{"formula": "α-cristobalite SiO2(101) surface with 4.9 single silanol groups/nm²", "case": "reaction O-SiH2(NEt2)* + OH → O-SiH2(NEtCHMe)* + H2O (hydrogen abstraction by a radical; following O-H* + SiH2(NEt2)2 → O-SiH2(NEt2)* + HNEt2; the grafted Si is bonded to one O of the surface), cell area 1.63 nm²", "xc": "HSE06-D3(BJ)//r²SCAN+rVV10", "calculated thin-slab E_g including surface states prior to reaction [eV]": 6.03, "ε_HOMO of the starting slab relative to the vacuum level [eV]": -6.91, "slab LUMO energy relative to vacuum before the reaction step [eV]": -0.88, "calculated thin-slab band gap with surface states for the product surface after any gaseous product has desorbed [eV]": 3.10, "E_HOMO − E_vac of the slab after the reaction step with any gaseous product removed [eV]": -4.31, "post-reaction slab LUMO (vs. vacuum, any volatile product removed) [eV]": -1.22}